We ran Boltzmann equation in r2SCAN on Ba3Nb2O7 (I4/mmm) and found that its Wigner coherence term as a fraction of the total lattice thermal conductivity at 300 K (r2SCAN, Boltzmann transport) is 3.95 % and its ⟨Γ/ω⟩ (phonon BTE, r2SCAN, 300 K) is 1.65 %.

We ran r2SCAN on SrGeSe$_2$ (P2$_1$/c) and found that its bulk elastic modulus is 30 GPa.

When GaSiO3 (P-31m) is calculated with r2SCAN, the magnetic moment per atom is 0.00 μ_B/atom.

When ZnGeAsP (I2$_1$2$_1$2$_1$) (temperature: 300) is calculated with PBEsol, the κ$_{lat}$,c (300 K, BTE, PBEsol) is 19.43 W/(m·K).

When Al$_8$Ag$_4$Ca (I4/mmm) is calculated with r2SCAN, the root-mean-square band velocity at E$_F$ is 7.70 10⁵ m/s, the intraband plasma frequency for a-axis polarisation is 4.56 eV, the plasma energy along the b direction is 4.56 eV and the ħω_p,c is 4.67 eV.

We ran r2SCAN+rVV10 on GdScO$_3$ (gadolinium scandate) (Pnma) and found that its bulk elastic modulus is 182 GPa.

We ran r2SCAN+rVV10 on AuK$_5$I$_4$ (I4/mmm) and found that its V/N is 41.7 Å^3/atom.

We ran ensemble Monte Carlo (on r2SCAN's valleys corrected by HSE06, with an input set by hand) on RhAs2 (P21/c) (bands: hse06, direction: fastest, kelvin: 300, field: 100, length: 50, screening: 0.001) (remark: with an input chosen by hand, still rising where the simulation ends) and found that its electron v$_d$,max is 0.34 10⁷ cm/s.

We ran r2SCAN on the (110) surface of Al$_3$InAs$_4$ (P$\bar{4}$3m) and found that its γ$_{surf}$ is 0.77 J m-2.

When the (10$\bar{2}$) surface of AcSiS$_3$ (P2$_1$/c) is calculated with r2SCAN, the γ$_{surf}$ is 0.42 J m-2.

When defect chalcopyrite ZnGa2S4 (I-4) is calculated with r2SCAN with independent particles and HSE06's gap, where absorption reaches 1 per μm, the optical absorption edge taken at α = 1 μm⁻¹ is 3.71 eV.

When ZrCu$_2$Sr$_2$Se$_5$ (C2/m) is calculated with a fit to the RPA's screening (on r2SCAN's bands), the range-separation parameter is 1.24 Å⁻¹.

We ran r2SCAN on Li$_6$UO$_6$ (hexalithium uranate) (R$\bar{3}$m) and found that its phononic thermal conductivity κ$_{ph}$ parallel to the crystallographic a axis at 300 K from the BTE at the r2SCAN level is 10.86 W/(m·K), its b-axis lattice thermal conductivity at 300 K from the Boltzmann transport equation with r2SCAN is 10.86 W/(m·K), its lattice thermal conductivity κ$_L$ in the c direction at 300 K from the phonon BTE with the r2SCAN functional is 10.88 W/(m·K), its phonon MFP at 50% of cumulative κ$_L$ at 300 K from the Boltzmann transport equation with r2SCAN is 53.3 nm, its directionally averaged lattice thermal conductivity κ$_l$ at 300 K for a monoisotopic composition (Peierls–Boltzmann equation, r2SCAN) is 10.94 W/(m·K) and its Γ$_{4ph}$/Γ$_{total}$ of heat-carrying phonons at 300 K (r2SCAN, BTE) is 6.1 %.

We ran Meep, on r2SCAN with the gap of G₀W₀@r2SCAN on GaZnPS (R3m) (gap: G0W0, wavelength: 365, period: 100, width: 30, height: 150) and found that its WGP ER (λ = 365 nm) is 2.4 dB and its wire-grid polarizer transmittance at 365 nm is 93 %.

We ran r2SCAN on Nb$_4$BaO$_6$ (P4/mmm) and found that its net transport spin polarization along the majority-spin direction is 0.00 %, its ω$_p$,min over all directions is 2.89 eV, its plasma frequency maximized over polarization directions is 3.37 eV, its product of bulk resistivity and electron mean free path is 24.6 10⁻¹⁶ Ω m², its ρλ figure of merit along the optimum axis is 23.8 10⁻¹⁶ Ω m² and its ρλ along the worst axis is 26.3 10⁻¹⁶ Ω m².

When V$_2$CrS$_4$ (C2/m) is calculated with revTPSS, the V/N is 15.0 Å^3/atom.